Computed values

single chlorine solute atom on a substitutional site 4.4 Å below the (111) surface of iridium; rev-vdW-DF2 (remark: this method missed its lab check on pure metals); incorporation energy of Cl in place of Ir (Cl supplied by gaseous HCl minus ½ H2, displaced atom going to crystalline Ir): 4.83 eV
amorphous SiO2 after drying, with 1.4 free OH/nm² and exposed, strained Si centers, surface O atom (bonded to 2 Si, and to Al of the adsorbate; 0.8 Å below the adsorbate-free surface's top heavy atom) beside reacted AlCl3 (split into AlCl2 (on O) and Cl (on Si)), adsorption density 0.69 nm⁻²; r2SCAN ΔSCF on r2SCAN+rVV10 geometries (remark: its lab check passed, but had no case like this; one small patch, and a learned potential made the glass; the surface is metastable, as it has a lower form; other products may be lower); O 1s XPS binding energy referred to the vacuum level of the surface before adsorption and calibrated to a single measured peak: 539.21 eV; E_B(O 1s) − E_B(substrate O 1s): 1.04 eV; O 1s core-level shift excluding final-state screening, relative to the same line of the substrate: 1.41 eV; O 1s XPS shift due to final-state effects, measured from the substrate's own peak: -0.37 eV
3C-SiC (F-43m), interstitial Ag; DD-RSH-CAM (remark: a lower state may be missing; a further charge may be stable; this method missed its lab check); most positive thermodynamically stable charge state: 1 e; minimum stable charge state: 0.00 e
Al-terminated θ-CuAl2(110) / 7 atomic planes of Ti-terminated rock-salt TiN(111) / Al-terminated θ-CuAl2(110) junction, stack listed bottom to top, 7:19:7 surface unit cells, maximum strain 1.8%, twist between close-packed rows of successive crystals 10° then 10°; DFT-PBEsol (remark: the same calculation in r2SCAN missed its lab check; an idealized interface); work of adhesion between the TiN and the upper CuAl2: 3.26 J/m^2
reaction SiH3N(CH3)2* → N(CH3)2* + SiH3* on Si-terminated IrSi(011) (axes b < a < c) precovered with 3.8 PF3 per nm², in-plane cell area 1.57 nm²; optB88-vdW//rev-vdW-DF2 (remark: the same calculation in rev-vdW-DF2 missed its lab check on clean surfaces' barriers; only an estimate, as no saddle converged; the clean surface's value is doubtful; it binds differently on the clean surface); change in transition-state energy from the clean surface, with both energies relative to the gas: 1.76 eV
amorphous Al2O3 with 7.2 OH per nm², reaction O-H* + MoCl5 → O-MoCl4* + HCl at a full inhibitor layer of CF3C2H4SH (bound by CF3C2H4SH + OH* → C3H4SF3* + H2O; 2.7 per nm²), 1.11 nm² cell, gas at 10 Pa; transition-state theory on HSE06-D3(BJ)//r2SCAN+rVV10 (remark: not checked against measurements; an unconfirmed saddle; one patch of a glass that a learned potential made; other bonds change too; the slab has a lower form; with estimated vibrations); common logarithm of the net per-site reaction rate in s⁻¹ at 250 °C, competition from other reactions ignored: -6.8; common logarithm of the net per-site reaction rate in s⁻¹ at 400 °C, competition from other reactions ignored: -3.9; common logarithm of the net per-site reaction rate in s⁻¹ at 550 °C, competition from other reactions ignored: -3.6
polar Pca2₁ phase of Hf0.5Zr0.5O2 with 6.25 cat.% Gd and compensating vacancies on 1.56% of O sites, Hf15Zr15Gd2O63 SQS (one configuration), (111) film, in-plane strain -1% biaxial, single domain, long axis labelled 1, polarization axis labelled 3 with its sense taken from the fluorite parent; DFT (LDA) (remark: not checked against measurements); piezoelectric modulus d33,f of a laterally clamped film along the surface normal: -2.52 pm/V
beta-silicon nitride, In incorporated on the Si sublattice (In_Si), charge state -3, off-site In (interstitial–vacancy-like), free-carrier scattering neglected, directionally averaged; r2SCAN + T-matrix and Boltzmann transport (remark: this method missed its lab check on dopants that give free carriers; the defect's scattering is probably a little low; rough, as it's largely extrapolated to long waves; this method makes the pure crystal's conductivity far too high); lattice part of the thermal conductivity at 300 K with 1 × 10²¹ defects per cm³: 19.9 W m⁻¹ K⁻¹
trigonal BaSi2 (P-3m1), r2SCAN structure; PBEsol + Boltzmann transport with a constant mean free path (remark: the same calculation in r2SCAN missed its lab check); ordinary Hall effect (OHE) coefficient in a weak a-axis magnetic field at 295 K (negative for electrons): 0.345 ×10⁻¹⁰ m³/C; low-field ordinary R_H (295 K, H ∥ c): -1.28 ×10⁻¹⁰ m³/C; ordinary Hall effect (OHE) coefficient averaged over orientations at 295 K (weak field, negative for electrons): -0.196 ×10⁻¹⁰ m³/C
polar Pca2₁ phase of HfO2 with 3.12 cat.% Ca and compensating vacancies on 1.56% of O sites, (001)-oriented film at -3% epitaxial strain, biaxial, one Hf31CaO63 special quasirandom structure, uniform switching in which polar layers become spacers and vice versa; r2SCAN+rVV10; transition-state volume per cation: 31.90 Å^3; theoretical band gap (at the transition state): 4.38 eV
the product complex of the gas-phase reaction MoOF4 + Si(NH2)4 → MoO(NH2)F3 + SiF(NH2)3, singlet; second reactant: a molecular model of an amino group; surface modeled: silicon nitride; r2SCAN-D4//ωB97X-D3(BJ) (remark: not checked against measurements); enthalpy minus the summed enthalpies of the isolated reactants, all at 298 K: -132.7 kJ mol⁻¹
low-density a-InGaZnO4 (ρ = 5.53 g/cm³), O atom (neighbours Zn at 1.98 Å (which has 4 O), Zn at 2.02 Å (4 O), In at 2.17 Å (5 O), In at 2.18 Å (6 O); 2.42 Å from the defect) at interstitial H (charge 0; as H on metal; nearest metals Zn at 1.8 Å, Zn at 1.8 Å, Zn at 3.4 Å, Zn at 3.4 Å and Ga at 3.5 Å); DFT-r2SCAN (remark: a learned potential made the glass; this form is never the stable one in HSE06); ¹⁷O isotropic hyperfine coupling constant: -39.9 MHz; smallest-magnitude principal value of the ¹⁷O hyperfine tensor: -25.7 MHz; ¹⁷O hyperfine coupling A_yy (intermediate-magnitude principal value): -25.9 MHz; oxygen-17 principal hyperfine parameter A of largest magnitude: -68.2 MHz
scission of the Si-N bond of Si(NH2)F2-NHSiH3 (a Si3N4 model cluster) by OH⁻ in aqueous solution, plus 3 explicit H2O, etchant conc. 1 M, proceeding associatively; ωB97M-V/C-PCM//B3LYP-D4 (remark: this method missed its lab check; ωB97M-V's Si-N barriers are far below those from measured etch rates); Gibbs free energy barrier at 25 °C (largest rise from the reactants or any preceding minimum): 53.1 kJ mol⁻¹; decadic logarithm of the Eyring–Polanyi rate per bond in s⁻¹ at 25 °C with etchant at 1 mol dm⁻³: 3.5
amorphous 2:3:1 indium-gallium-zinc oxide, O atom (bonded to 2 In and 1 Ga; 3.29 Å from the defect) at interstitial H (charge -1; as H on metal; nearest metals In at 1.8 Å, In at 2.1 Å, Ga at 2.9 Å, In at 3.0 Å and Ga at 3.4 Å); LAK on r2SCAN geometries (remark: such values missed their lab check; a learned potential made the glass; usually not the lowest form at this charge); C_Q (e²qQ/h) of ¹⁷O: 4.11 MHz
amorphous 3:1:1 indium-gallium-zinc oxide, O vacancy (charge +1; the missing O was bonded to 2 In and 1 Ga; nearest metals Ga at 1.9 Å, In at 2.2 Å, In at 2.6 Å, In at 3.5 Å and In at 3.7 Å); DFT-HSE06 (remark: not checked against measurements; a learned potential made the glass; it may ionize in a larger cell); energy relative to the average of the two neighboring charge states (positive if this form is never stable): 0.56 eV
HCl adsorbate on the Al termination of θ-CuAl2(001) with an existing chlorine adlayer of 5.5 atoms nm⁻², in-plane cell area 1.46 nm²; rev-vdW-DF2 (remark: an adsorbed state may be short-lived); adsorbate Cl–H bond length: 1.32 Å
nickel monosilicide (NiSi) (Pnma), C incorporated on the Si sublattice (C_Si); RPBE (remark: not checked against measurements); ΔE_f relative to the most stable C site (Ni-rich limit set by E_f = 0 for a native defect): 0.00 eV; ΔE_f relative to the most stable C site (Si-rich limit set by E_f = 0 for a native defect): 2.67 eV; ΔE_f relative to the most stable C site (midpoint chemical potentials): 0.80 eV
the reaction Al(CH3)3Cl* + TiCpCl2* → Ti(CH3)CpCl2* + Al(CH3)2Cl* on Al-terminated Al3Ti(110); RPBE//rev-vdW-DF2 (remark: this method puts whole depositions too far uphill; an adsorbate has partly split); ΔE of reaction with adsorbates at infinite separation: 0.90 eV
an O vacancy holding one H in amorphous Ga-Zn oxide (Ga:Zn = 1:5), mean over sites; DFT-r2SCAN (remark: a learned potential made the glass; not checked against measurements; the RPA puts such levels lower in energy; some of its traps are shallow in r2SCAN, and may ionise in a larger cell); transition level (+/-) below E_c: -0.80 eV; position of the +1/-1 charge-state transition below the conduction band bottom, once each charge state has taken any downhill hop: -0.87 eV
the reaction MoF3* → MoF2* + F* on Mo(321); rev-vdW-DF2; Mo-F bond length in the transition state (breaking bond): 2.86 Å; magnitude of the imaginary frequency at the transition state in the rigid-slab approximation: 86 cm-1; net QTAIM charge on the adsorbate in the transition state: -1.35 e; ZPE(TS) − ZPE(reactant state): -0.02 eV
CH3CH(CH3)NCH* dissociation into CH3CH(CH3)N* and CH* on the Al/Ni-terminated NiAl(110) surface; r2SCAN+rVV10//rev-vdW-DF2 (remark: not checked against measurements); ΔE of reaction with adsorbates at infinite separation: -0.22 eV
gaseous BH3(PH3), name: trihydrido(phosphine)boron; PBE0-D3(BJ)//ωB97X-D3(BJ) (remark: not checked against measurements; the ion is at best metastable; a dipole-bound anion wouldn't show in this basis); adiabatic EA with the anion optimized to a complex of weakly interacting fragments: -0.20 eV
gas-phase dissociation CoCp(C2H4) → CoCp + C2H4; PBE0-D3(BJ)//ωB97X-D3(BJ) (remark: not checked against measurements); BDE at 0 K: 1.89 eV
single iodine solute atom on a substitutional site 2.2 Å below the (0001) surface of titanium; RPBE on rescaled rev-vdW-DF2 geometries (remark: the same calculation in rev-vdW-DF2 missed its lab check on pure metals; magnetic, but relaxed without spin; reference state: magnetic, but relaxed without spin); energy of the impurity at this site relative to the same kind of site 4.5 Å deep (negative means more stable here): 0.58 eV
gas-phase dissociation HfCpH → HfH + Cp; r2SCAN-D4//ωB97X-D3(BJ) (remark: not checked against measurements; a ground state's spin is unsure; a structure keeps a stray imaginary mode); BDE at 0 K: 4.55 eV
Si2ON2 (Cmc21), vanadium (V, which isn't a vacancy) on Si's site; DD-RSH-CAM (remark: this method missed its lab check on levels); emission FWHM at 300 K for electron capture in charge state 0: 0.85 eV
gas-phase dissociation WCp2H2⁺ → WCpH2 + Cp⁺; ωB97M-V//ωB97X-D3(BJ) (remark: not checked against measurements; a ground state's spin is unsure); D(0 K): 7.66 eV
reaction Al(N(CH3)2)2(Me-amd)* → Al(N(CH3)2)(Me-amd)* + N(CH3)2* on Al-terminated RuAl(100), Me-amd: N,N'-dimethylacetamidinate; harmonic transition-state theory on optB88-vdW//rev-vdW-DF2 (remark: the same calculation in rev-vdW-DF2 missed its lab check on barriers); log10 of the forward rate coefficient in s⁻¹ at 200 °C: 3.8; log10 of the forward rate coefficient in s⁻¹ at 300 °C: 5.6; log10 of the forward rate coefficient in s⁻¹ at 400 °C: 6.8; log10(k_rev/s⁻¹) at 300 °C, per site at unit coverages: 8.5; log10 γ at 300 °C, γ = reaction probability per gas-surface collision: 0.0
the reaction CH3NC(CH2)O* → CH3NC(CH)O* + H* on Ru(10-11); optB88-vdW//rev-vdW-DF2 (remark: not checked against measurements); ΔE of reaction with adsorbates at infinite separation: -0.12 eV
clean C54-TiSi2(001), reaction aniline → NHPh* + H* (by N-H scission, with further changes of bonds), A = 1.57 nm² per cell; r2SCAN+rVV10 (remark: not checked against measurements; other bonds change too; the slab has a lower form); ΔE_rxn (separated reactants → adsorbed products): -1.74 eV
MoCl3* → MoCl2* + Cl* on the Mo/N-terminated β-Mo2N(001) surface; RPBE//rev-vdW-DF2 (remark: this method puts whole depositions too far uphill); ΔE of reaction with adsorbates at infinite separation: -0.35 eV
gaseous HfF3(NH3), name: amminetrifluorohafnium; ωB97M-V//ωB97X-D3(BJ) (remark: not checked against measurements); IP_vert: 6.93 eV; ionization energy (adiabatic): 5.80 eV; EA (vertical): 0.50 eV; adiabatic electron affinity: 0.68 eV; vertical electron detachment energy of the anion: 0.86 eV